* Co1 F6 K2 Rb1 (R-3m, #166): r2SCAN+U magnetic moment per atom 0.00 μ_B/atom
* Al1 Ga1 O3 (R3c, #161): HSE06 hybrid DFT magnetic moment per atom 0.00 μ_B/atom
* As1 Cu1 O1 Th1 (P4/nmm, #129): r2SCAN meta-GGA magnetic moment per atom 0.00 μ_B/atom
* Ag6 In1 Li1 (Fm-3m, #225): DFT (PBEsol) magnetic moment per atom 0.00 μ_B/atom
* Ni1 Sc3 Si3 W2 (Amm2, #38): DFT (PBE) magnetic moment per atom 0.00 μ_B/atom
* Al1 B2 Ti2 (P63/mmc, #194): r2SCAN+rVV10 magnetic moment per atom 0.00 μ_B/atom
* Hg1 Na1 (Pmma, #51): DFT (PBEsol) magnetic moment per atom 0.00 μ_B/atom
* CuTiTe2 (P3m1): r2SCAN meta-GGA magnetic moment per atom 0.25 μ_B/atom
* C3 Ca1 S1 Sr2 (P21, #4): BEEF-vdW magnetic moment per atom 0.00 μ_B/atom
* H8 La1 Os1 (I-4m2, #119): DFT (PBEsol) magnetic moment per atom 0.00 μ_B/atom
* Bi4 Cs3 Pb2 Rh6 (I4/mmm, #139): r2SCAN meta-GGA magnetic moment per atom 0.00 μ_B/atom
* NaRa2Pt2 (R-3m): r2SCAN meta-GGA magnetic moment per atom 0.09 μ_B/atom
* Au3 Rb2 (Immm, #71): r2SCAN+rVV10 magnetic moment per atom 0.00 μ_B/atom
* calcium metaniobate (Pbcn, #60): r2SCAN+rVV10 magnetic moment per atom 0.00 μ_B/atom
* ordered Ba0.5Sr0.5O (Pmmn, #59): HSE06 hybrid DFT magnetic moment per atom 0.00 μ_B/atom
* sodium ditungstate (P-1, #2): r2SCAN+rVV10 magnetic moment per atom 0.00 μ_B/atom
* Cl4 Sr1 Tl2 (I4/mmm, #139): r2SCAN+rVV10 magnetic moment per atom 0.00 μ_B/atom
* Ni11 P5 (R3, #146): r2SCAN meta-GGA magnetic moment per atom 0.00 μ_B/atom
* aluminum sulfide (Cc, #9): r2SCAN meta-GGA magnetic moment per atom 0.00 μ_B/atom
* H4 Ir1 Ra2 (P42/mnm, #136): r2SCAN meta-GGA magnetic moment per atom 0.14 μ_B/atom
* Be1 Pt1 Se2 (P42/mmc, #131): r2SCAN meta-GGA magnetic moment per atom 0.00 μ_B/atom
* Zn4Sb2S7 (Cm): r2SCAN+rVV10 magnetic moment per atom 0.00 μ_B/atom
* Bi1 Cl1 I2 (C2/m, #12): r2SCAN+rVV10 magnetic moment per atom 0.00 μ_B/atom
* B2 C1 Ru2 Y1 (I4/mmm, #139): r2SCAN meta-GGA magnetic moment per atom 0.00 μ_B/atom
* Ca1 Cl6 Ra2 (P-62m, #189): r2SCAN+rVV10 magnetic moment per atom 0.00 μ_B/atom
* Hg3 Li1 (P63/mmc, #194): r2SCAN+rVV10 magnetic moment per atom 0.00 μ_B/atom
* Cu4 Li6 P5 (I-4, #82): DFT (PBEsol) magnetic moment per atom 0.00 μ_B/atom
* F3 Rb1 (R-3m, #166): PBE0 magnetic moment per atom 0.00 μ_B/atom
* Ta4VWRu2 (I4/mmm): r2SCAN+rVV10 magnetic moment per atom 0.04 μ_B/atom
* C3 Sc1 Ta4 (R-3m, #166): DFT (PBEsol) magnetic moment per atom 0.00 μ_B/atom
* Hf1 Os1 Re1 (Imma, #74): r2SCAN meta-GGA magnetic moment per atom 0.00 μ_B/atom
* P2 Rb3 Y1 (Ibam, #72): r2SCAN meta-GGA magnetic moment per atom 0.00 μ_B/atom